Simulation summary

Al in Fm-3m, Co on Al's site by RPBE (remark: the same calculation in PBEsol missed its lab check) => triply degenerate eigenvalue of the elastic dipole tensor (> 0 for dilatation of the crystal) -6.1 eV
rocksalt TiN, Fe_{Ti} by DFT (r2SCAN) (remark: not checked against measurements) => triply degenerate eigenvalue of the elastic dipole tensor (> 0 for dilatation of the crystal) -0.3 eV
α-Ge, Ta_{Ge}, in its lowest form at each charge by hybrid DFT (HSE06) => isotropic elastic dipole in charge state -1 with the Fermi level at the VBM (positive for lattice expansion) 4.6 eV
cubic Nb in Im-3m, Cd_{Nb} by DFT (r2SCAN) (remark: the same calculation in PBEsol missed its lab check) => triply degenerate eigenvalue of the elastic dipole tensor (> 0 for dilatation of the crystal) 2.1 eV